{"formula": "B_Si at the coincidence interface of tetragonal MoSi2(110) with α-quartz SiO2(0001) terminated by O", "case": "ground-state solute site, one solute per 1.59 nm² of interface, lattice-matched at 9:7 surface cells with a 19° twist, SiO2 strained by 4.4% and 4%", "xc": "r2SCAN", "remark": "an idealized interface, with no sites tried inside the SiO2; the partner has distorted", "shortest B-O distance from the solute [Å]": 1.37, "QTAIM charge of the B solute [e]": -0.15, "Voronoi volume of the B solute [Å3]": 12.8}